[revTPSS] SrAl4 (space group I4/mmm, tetragonal), substitutional lanthanum impurity at the strontium site, 1 in every 5 substituted (remark: doubtful: it includes the strain energy of another functional's geometry): substitution energy = -0.61 eV
[LDA] SiGe (space group P-6m2, hexagonal), substitutional bismuth impurity at the germanium site, 1-in-18 doping, with +0.8% equibiaxial strain parallel to (0001) (remark: doubtful: it includes the strain energy of another functional's geometry): substitution energy = 1.23 eV
[MS2] Cu2ZnSnS4 (space group I-42m), Bi substituting for Sn, 1 in 4 (remark: doubtful: it includes the strain energy of another functional's geometry): substitution energy = 1.32 eV
[PET-OMat-S (machine-learned potential)] beta-Ge3N4 (space group P63/m, hexagonal), substitutional bismuth impurity at the germanium site, 1 in every 12 substituted: substitution energy = 4.42 eV